Calculated properties

According to MACE-MPA-0 (machine-learned potential), the Fe-Pt-Ni compound FePtNi₄ (C2/m) has a lowest optical-branch frequency at the BZ center (negative for an imaginary mode) of 126.1 cm⁻¹. At the PET-OMat-S (machine-learned potential) level, the Co-Au-In compound Co₇AuIn₄ (P6̄m2) shows a lowest optical-branch frequency at the BZ center (negative for an imaginary mode) of -80.07 cm⁻¹. According to PET-OMAD-S (machine-learned potential), Mg4In4Sn (Cm) has a lowest optical-branch frequency at the BZ center (negative for an imaginary mode) of 35.07 cm⁻¹. At the MACE-MPA-0 (machine-learned potential) level, the Ni-Au compound Ni₇Au₂ (P6̄2m) shows a lowest optical-branch frequency at the BZ center (negative for an imaginary mode) of 41.90 cm⁻¹. According to DFT-PBEsol, the Mn-Rh-In compound MnRh₂In (P4/mmm) (+1% biaxial strain in the (001) plane) has a lowest optical-branch frequency at the BZ center (negative for an imaginary mode) of 128.1 cm⁻¹. At the DFT-PBEsol level, strontium manganese indium phosphide (SrMnInP) (P4/nmm) shows a lowest optical-branch frequency at the BZ center (negative for an imaginary mode) of -42.85 cm⁻¹. According to DFT-PBEsol, AgGa4AlSe8 (P-42m) has a lowest optical-branch frequency at the BZ center (negative for an imaginary mode) of 40.36 cm⁻¹. At the PET-OMat-S (machine-learned potential) level, Cs₂NiBrCl₅ (I4mm) shows a lowest optical-branch frequency at the BZ center (negative for an imaginary mode) of 44.21 cm⁻¹. According to PET-OMat-S (machine-learned potential), Cd₄Zn₄Se₇Te (Pmm2) has a lowest optical-branch frequency at the BZ center (negative for an imaginary mode) of 37.91 cm⁻¹. At the DFT-PBEsol level, the Ti-Mo-Rh compound Ti₅MoRh₄ (P4/mmm) shows a lowest optical-branch frequency at the BZ center (negative for an imaginary mode) of 54.10 cm⁻¹. According to PET-OMAD-S (machine-learned potential), cooperite (platinous sulfide) (+0.75% biaxial strain in the (001) plane) has a lowest optical-branch frequency at the BZ center (negative for an imaginary mode) of 104.6 cm⁻¹. At the EAM (force field) level, the Ag-Pd-Cu compound Ag₄PdCu₃ (C2/m) shows a lowest optical-branch frequency at the BZ center (negative for an imaginary mode) of 59.18 cm⁻¹. According to PET-MAD-S 1.6 (machine-learned potential), the In-Ti-Pt compound InTiPt₆ (P4/mmm) has a lowest optical-branch frequency at the BZ center (negative for an imaginary mode) of 71.92 cm⁻¹. According to PET-OMat-S (machine-learned potential), calcium indium vanadium fluoride (CaInVF₆) (P312) has a lowest optical-branch frequency at the BZ center (negative for an imaginary mode) of 60.62 cm⁻¹. According to DFT-PBEsol, magnesium mercury beryllium telluride (MgHg₂Be₂Te₅) (I4̄m2) has a lowest optical-branch frequency at the BZ center (negative for an imaginary mode) of 20.61 cm⁻¹. According to SevenNet-0 (machine-learned potential), Pb7S3SeTe3 (R3m) has a lowest optical-branch frequency at the BZ center (negative for an imaginary mode) of 11.43 cm⁻¹. At the DFT-PBEsol level, the Ru-Bi compound RuBi₂ (Pnnm) shows a lowest optical-branch frequency at the BZ center (negative for an imaginary mode) of 60.28 cm⁻¹. At the PET-OMat-S (machine-learned potential) level, Hf2Fe2Ir2TlGa (P-4m2) shows a lowest optical-branch frequency at the BZ center (negative for an imaginary mode) of 59.57 cm⁻¹. According to PET-MAD-S 1.6 (machine-learned potential), AgIn₃As₂S₂ (P4̄m2) has a lowest optical-branch frequency at the BZ center (negative for an imaginary mode) of 29.38 cm⁻¹. According to DFT-PBEsol, BaZrSn2O7 (C2) has a lowest optical-branch frequency at the BZ center (negative for an imaginary mode) of -52.57 cm⁻¹, a direction-averaged optical dielectric constant of 4.187 and a long-wavelength refractive index n_∞ averaged over polarisation directions of 2.046. At the PET-OMat-S (machine-learned potential) level, the Lu-Fe-In-Ga compound Lu₈Fe₂InGa₅ (I4/mmm) shows a lowest optical-branch frequency at the BZ center (negative for an imaginary mode) of 43.75 cm⁻¹. According to PET-OMat-S (machine-learned potential), Hf₃PdCoCuAl₃ (P6̄) has a lowest optical-branch frequency at the BZ center (negative for an imaginary mode) of 92.61 cm⁻¹. At the HSE06+D3 level, CCl3F3Si (C2/m) (at 1 GPa) shows a lowest optical-branch frequency at the BZ center (negative for an imaginary mode) of 30.57 cm⁻¹. At the DFT-PBEsol level, cesium beryllium antimonide (CsBe₄Sb₃) (P4/mmm) shows a lowest optical-branch frequency at the BZ center (negative for an imaginary mode) of -86.98 cm⁻¹. At the MACE-MPA-0 (machine-learned potential) level, TiNbV2Pd12 (I4/mmm) shows a lowest optical-branch frequency at the BZ center (negative for an imaginary mode) of 61.99 cm⁻¹. According to DFT-r2SCAN, the La-Sc-Pt compound La₃ScPt₄ (P4/mmm) has a lowest optical-branch frequency at the BZ center (negative for an imaginary mode) of 23.06 cm⁻¹. According to rigid-ion Morse (force field), tetragonal CaTiO3 (I4/mcm) (-0.75% uniaxial strain along [110]) has a lowest optical-branch frequency at the BZ center (negative for an imaginary mode) of -93.52 cm⁻¹. According to PET-MAD-S 1.6 (machine-learned potential), indium tin fluoride (In₂SnF₆) (Fm3̄m) has a lowest optical-branch frequency at the BZ center (negative for an imaginary mode) of -36.98 cm⁻¹. According to SevenNet-l3i5 (machine-learned potential), the Ca-Rh-In compound Ca₄RhIn₃ (Pmm2) has a lowest optical-branch frequency at the BZ center (negative for an imaginary mode) of 33.59 cm⁻¹. According to SevenNet-0 (machine-learned potential), yttrium orthotantalate (P4̄m2) (at 7.5 GPa) has a lowest optical-branch frequency at the BZ center (negative for an imaginary mode) of -78.60 cm⁻¹. At the PET-OMat-S (machine-learned potential) level, Hf5AgIn4 (P4/mmm) shows a lowest optical-branch frequency at the BZ center (negative for an imaginary mode) of 37.28 cm⁻¹. According to DFT-PBEsol, the Mn-Co-Fe-Ni compound MnCo₃Fe₂Ni₂ (P4̄m2) (remark: not the ground state) has a lowest optical-branch frequency at the BZ center (negative for an imaginary mode) of 166.0 cm⁻¹.